{"compound": "transition state in the aqueous oxidation of the Ge-H bond of Ge(GeH3)(SiH3)2-H (a cluster model of SiGe) by HO2⁻", "system": "3 further explicit waters, etchant at 1 mol/L, one-step oxidation; at this point: Ge-O forms, H-O forms, Ge-H breaks and O-O breaks", "method": "ωB97M-V/SMD//B3LYP-D4", "remark": "probably too high, as this functional overestimates saddles with a long O-O bond", "Ge-H Wiberg bond order (bond to the leaving group)": 0.62, "intrinsic atomic orbital charge on the central Ge [e]": -0.08, "intrinsic atomic orbital charge on the leaving H [e]": 0.10, "Ge-O Wiberg bond order (forming bond)": 0.18}
{"compound": "transition state in the aqueous oxidation of the Ge-H bond of GeH2(SiH3)-H (a cluster model of SiGe) by ClO⁻", "system": "3 further explicit waters, etchant at 1 mol/L, one-step oxidation; at this point: Ge-O forms, H-O forms, Ge-H breaks and O-Cl breaks", "method": "ωB97M-V/SMD//B3LYP-D4", "Ge-H Wiberg bond order (bond to the leaving group)": 0.63, "intrinsic atomic orbital charge on the central Ge [e]": 0.24, "intrinsic atomic orbital charge on the leaving H [e]": 0.07, "Ge-O Wiberg bond order (forming bond)": 0.14}